Calculated properties

| Compound | Symmetry | Case | Functional | Remark | Result |
|---|---|---|---|---|---|
| beta-Si<sub>3</sub>N<sub>4</sub> | P6<sub>3</sub>/m, #176 | Ta in an interstitial position (Ta<sub>i</sub>), charge 0, spin 1/2, about S6 symmetry, nucleus: Si with 4 N at 1.73 to 1.74 Å, 5.36 Å from the atom with the most spin, mean of 6 alike | PBEsol on HSE06 geometries | the isotropic part lacks core polarization | isotropic ²⁹Si hyperfine coupling a -0.75 MHz; axial ²⁹Si hyperfine coupling b (A∥ = a + 2b) -0.09 MHz |
| the gas-phase reaction [Ti(OEt)4]2 → 2 Ti(OEt)4 | - | - | PBE0-D3(BJ) | not checked against measurements | dissociation enthalpy at 298 K 104.6 kJ/mol; reaction entropy at 298 K and 1 bar 269 J/(mol K) |
| gaseous B(tBu)Cl2 | - | name: (tert-butyl)dichloroborane | ωB97M-V//ωB97X-D3(BJ) | - | B 2p share of the extra electron's orbital in the relaxed anion 53 %; Cl 3p share of the extra electron's orbital in the relaxed anion 17 %; B 2s share of the extra electron's orbital in the relaxed anion 12 %; share of the extra electron's orbital in the relaxed anion that lies outside the free atoms' occupied shells 11 %; root-mean-square radius of the extra electron's orbital in the relaxed anion 1.9 Å |
| Al | Fm-3m, #225 | substitutional W solute on the Al site at a coherent (111) twin boundary | r2SCAN (VASP) | - | relaxation volume (far from the fault) -2.8 Å³ |
| Si<sub>3</sub>N<sub>4</sub>/Al<sub>0.25</sub>Ga<sub>0.75</sub>N (polar faces) | - | Si atom (bonded to 3 N at 1.76 to 1.82 Å; 1.6 Å from the defect's centre; 3.8 Å into the amorphous Si3N4 from the interface at the metal face (0001) of Al0.25Ga0.75N) at an N vacancy (charge -1; 3.4 Å into the amorphous Si3N4 from the interface at the metal face (0001) of Al0.25Ga0.75N) in a stack | r2SCAN ΔSCF on HSE06 geometries | atoms' shifts narrowly missed their lab check; one small model of the interface; the frozen core made Si's shifts 12% too large in test molecules | core-level Si 2p binding-energy shift (relative to the mean line inside the amorphous Si3N4 without the defect) -2.21 eV |
| isolated neutral H–Cl diatomic system | - | lowest electronic state found | scalar-relativistic r2SCAN | - | highest occupied orbital energy (0.6 Å apart) -8.91 eV; highest occupied orbital energy (0.7 Å apart) -8.81 eV; highest occupied orbital energy (0.8 Å apart) -8.73 eV; highest occupied orbital energy (0.9 Å apart) -8.65 eV; highest occupied orbital energy (1 Å apart) -8.58 eV; highest occupied orbital energy (1.1 Å apart) -8.50 eV |
| pristine RuAl(110) | - | Co atom (bonded to 6 C, and to 2 Al and 2 Ru of the surface) of intact adsorbed CoCp2, coverage 1.00 per nm² | r2SCAN ΔSCF on r2SCAN+rVV10 geometries | not checked against measurements; partly dissociated, with a bond stretched by over 18%; at best metastable, as a reacted form is lower; less sure for a transition metal in a compound | core-level Co 2p3/2 binding-energy shift (relative to Co bonded to 7 C in gaseous CoCp(CO)2, after adding the adsorbate-free surface's work function) -3.13 eV; initial-state part of the Co 2p3/2 shift (relative to Co bonded to 7 C in gaseous CoCp(CO)2, after adding the adsorbate-free surface's work function) -0.05 eV; final-state (screening) part of the Co 2p3/2 shift (relative to Co bonded to 7 C in gaseous CoCp(CO)2, after adding the adsorbate-free surface's work function) -3.08 eV |
| monoclinic HfO<sub>2</sub> | - | hafnium–oxygen divacancy (v<sub>Hf</sub>–v<sub>O</sub>), charge -3, spin 1/2, on the O site with 3 Hf at a mean 2.08 Å, about C1 symmetry, nucleus: Hf with 6 O at 2.04 to 2.24 Å, 3.38 Å from the atom with the most spin | HSE06 | hardly checked against measurements for such a metal; the orbital term is left out, and may be large; the isotropic part lacks core polarization | principal ¹⁷⁷Hf hyperfine value (smallest in size) 136 MHz; principal ¹⁷⁷Hf hyperfine value (middle in size) 143 MHz; principal ¹⁷⁷Hf hyperfine value (largest in size) 174 MHz |
| bare rutile GeO2(110) | - | recoil ejection of O from the surface, kick along the outward normal to the O atom, which has 2 O-Ge bonds to the surface and is outermost, 1.07 nm² cell at 0 K | r2SCAN molecular dynamics | not checked against measurements; from the kinematics of one elastic head-on hit from behind, so not a sputtering threshold | minimum He ion energy to give the threshold recoil 11.1 eV; minimum Ne ion energy to give the threshold recoil 7.19 eV; minimum Ar ion energy to give the threshold recoil 8.68 eV; minimum Kr ion energy to give the threshold recoil 13.2 eV; minimum Xe ion energy to give the threshold recoil 18.3 eV; minimum electron energy to give the threshold recoil 49.3 keV |
| the reaction CCOH* → CCO* + H* on Ir(211) | - | - | RPBE//rev-vdW-DF2 | not checked against measurements | reaction energy (each species adsorbed separately) -0.16 eV |
| gaseous InMe(nPr) | - | name: methyl(propyl)indium | r2SCAN-D4//ωB97X-D3(BJ) | not checked against measurements | vertical ionization energy 6.65 eV; adiabatic ionization energy 5.72 eV; vertical electron affinity 0.71 eV; adiabatic electron affinity 1.17 eV; anion vertical detachment energy 1.35 eV |
| amorphous SiO<sub>2</sub> surface with 4.1 OH groups per nm² | - | band of the O-H stretch of hydrogen-bonded OH bonded to Si (the 2nd highest in wavenumber of 3 such; one mode per cell) at the reacting site before the step O-H* + HfCl4 → O-HfCl3* + HCl, 1.5 nm² cell | r2SCAN+rVV10 | not checked against measurements; one small patch, and a learned potential made the glass | infrared intensity (per cell, field normal to the surface) 0.2 km/mol |
| amorphous 4:2:3 indium-gallium-zinc oxide | - | O atom (bonded to 4 In; 3.95 Å from the defect) at interstitial H (charge +1; as a hydroxyl; nearest metals Zn at 2.4 Å, Zn at 2.5 Å, Ga at 2.6 Å, In at 2.7 Å and In at 2.8 Å) | r²SCAN | not checked against measurements; a learned potential made the glass; without the cell's charged background, about 0.2 eV higher per unit of positive charge; with the core hole its sign may differ | initial-state O 1s binding-energy shift (relative to its element's mean in the defect-free film) 0.11 eV; initial-state O 1s binding-energy shift (relative to the same atom without the defect) 0.08 eV |
| LaTe<sub>3</sub> | Cmcm, #63 | r2SCAN structure, axes a < c < b | r2SCAN + Boltzmann transport with a constant mean free path | not checked against measurements; without dispersion, so weakly bound layers or chains may lie too far apart | transverse orbital magnetoresistance Δρ/ρ (averaged over three axes, with field times mean free path at 100 T nm) 2.3 %; transverse orbital magnetoresistance Δρ/ρ (averaged over three axes, with field times mean free path at 1000 T nm) 97 %; longitudinal orbital magnetoresistance Δρ/ρ (averaged over three axes, with field times mean free path at 100 T nm) 0.53 %; longitudinal orbital magnetoresistance Δρ/ρ (averaged over three axes, with field times mean free path at 1000 T nm) 15 % |
| WC-type TaN | - | Ta-vacancy-assisted migration of Ta-site In, path: the lowest for long-range travel within one plane | r²SCAN | a rival form or path lies close; not checked against measurements | migration volume (positive if pressure raises the barrier) 1.7 Å³; slope of the migration barrier with tensile biaxial strain in the (001) plane -82 meV/%; slope of the migration barrier with tensile strain under uniaxial stress along [100] (minimum over orientations) -84 meV/%; slope of the migration barrier with tensile strain under uniaxial stress along [100] (maximum over orientations) 80 meV/% |
| MoOCl<sub>4</sub> adsorbed on Cl-precovered Mo(110) with 8.0 Cl atoms per nm² | - | 1.12 nm² cell | optB88-vdW//rev-vdW-DF2 | the same calculation in rev-vdW-DF2 missed its lab check on clean surfaces; the layer rearranges into a higher form than its reference, and a lower one may exist; an adsorbed state may be short-lived; it may split as it lands; it binds differently on the clean surface | change in adsorption energy from the clean surface (positive if weaker) 4.55 eV |
| copper (110) surface, bare before adsorption, with 8.4 × 10¹⁴ H atoms/cm² adsorbed | - | 0.72 nm² cell | r2SCAN+rVV10 | from a provisional projection | mean ICOHP of the intact back bonds to Cu before the modification (surface Cu bonded to 1 H of the added atoms) -0.88 eV; mean ICOHP of the intact back bonds to Cu after the modification (surface Cu bonded to 1 H of the added atoms) -0.80 eV |
| the reaction CH2CHCC* → CHCHCC* + H* on Si-terminated PtSi(011) (axes b < a < c) | - | - | rev-vdW-DF2 | not checked against measurements; the surface itself rearranges | reaction energy (each species adsorbed separately) -0.29 eV |
| InMe3 adsorbed on bare rutile TiO2(110) | - | coverage 0.87 per nm², intact | r2SCAN+rVV10 | at best metastable, as a reacted form is lower in r2SCAN+rVV10 | shortest bond from adsorbate In to surface O 2.49 Å; largest change in In-C bond length on adsorption 0.054 Å |
| amorphous 3:1:2 indium-gallium-zinc oxide | - | Ga atom (neighbours O at 1.80, 1.87 and 1.88 Å; H at 1.67 Å; nearest metal Zn at 3.04 Å; 1.67 Å from the defect) at an O vacancy holding one H (charge 0; as H on metal; the missing O was bonded to 3 In and 1 Ga; nearest metals In at 2.0 Å, Ga at 2.1 Å, In at 2.2 Å, In at 2.3 Å and Zn at 3.2 Å) | r²SCAN | a learned potential made the glass; it may ionize in a larger cell; this form is never the stable one in HSE06 | net s spin on the atom (in its PAW sphere) 0.011 electrons; net p spin on the atom (in its PAW sphere) 0.022 electrons; net d spin on the atom (in its PAW sphere) 0.005 electrons |
| gaseous YCp3(PMe3) | - | - | PBE0-D3(BJ) | - | shortest Y-C distance (centre to ligand) 2.681 Å; longest Y-C distance (centre to ligand) 2.733 Å; Y-P distance (centre to ligand) 2.888 Å; intrinsic atomic orbital charge on the central Y 1.05 e; Bader charge on the central Y 1.91 e |
| (112) surface of tetragonal (P42/nmc) Hf0.5Zr0.5O2 | - | indexed on the primitive cell, with water at a chemical potential of -1.5 eV from a free molecule's energy at 0 K, lowest termination found | r2SCAN+rVV10 | this method missed its lab check | surface energy 1.55 J/m² |
| an O vacancy with added 2 H near the interface of amorphous Al2O3 on amorphous InGaZnO4 | - | 2.4 Å into the amorphous InGaZnO4 from interface 1 | r²SCAN | one site in one model; shallow levels aren't counted; the passivant doesn't stay bonded at the defect; a nearby site is lower; a lower state of another sort isn't counted; includes a wider rearrangement of the stack | stable charge with the Fermi level at the VBM of amorphous InGaZnO4 4 e; stable charge with the Fermi level at the CBM of amorphous InGaZnO4 2 e |
| P21/c monoclinic HfO<sub>2</sub> with 12.5% Y and 6.25% Si cation-site substitution and 3.12% compensating O-site vacancies | - | stress-free, one quasi-random Hf26Y4Si2O62 cell | r2SCAN+rVV10 | not checked against measurements | mean optical permittivity 4.34 |